PBEsol run on tetragonal Ir8Fe in I4/mmm finished: calculated band gap = 0.00 eV